PbCsAs (R3m)
functional: r2SCAN+rVV10 shifted to the HSE06 gap
real part of the refractive index at 589 nm with the electric field perpendicular to c: 3.87
RI at 589 nm (along c): 3.02

MoVBaO6 (C2)
functional: r2SCAN+U
electron DOS mass mde: 6.9 m₀
conduction band effective density of states Nc at 300 K: 4.5e+20 per cm³
separation between the lowest conduction band and the next one of the same spin: 0.09 eV
opposite-spin CB edge relative to the overall CB minimum: 0.39 eV
effective mass of a hole (m*h): 5.2 m₀
m*_DOS,h: 4.9 m₀

NbTaBaS6 (P3)
functional: r2SCAN+rVV10
electron effective mass m*: 1.40 m₀

TaCuGaAl (Pmmm)
functional: DFT-r2SCAN
elastic stiffness constant C11: 276 GPa
elastic stiffness constant C12: 109 GPa
elastic stiffness constant C13: 95.4 GPa
elastic stiffness constant C22: 271 GPa
elastic stiffness constant C23: 104 GPa
elastic stiffness constant C33: 268 GPa

FrSeF6 (R-3m)
functional: DFT-HSE06
theoretical VBM–CBM gap: 1.77 eV

Y3CaSr3Se8 (R-3m)
functional: r2SCAN+rVV10
ε1 at 633 nm: 4.7
imaginary part of the dielectric constant at a wavelength of 633 nm: 0.16

MoCu2O4 (Fddd)
functional: DFT-r2SCAN
⟨q_Bader⟩(Cu): 0.76 e
⟨q_Bader⟩(Mo): 2.67 e
⟨q_Bader⟩(O): -1.05 e

GaPdMgSr (R3m)
functional: DFT-r2SCAN
elastic stiffness constant C11: 99.1 GPa
elastic stiffness constant C12: 46.7 GPa
elastic stiffness constant C13: 18.5 GPa
elastic stiffness constant C33: 66.6 GPa
elastic stiffness constant C44: 12.3 GPa
elastic stiffness constant C14: -1.1 GPa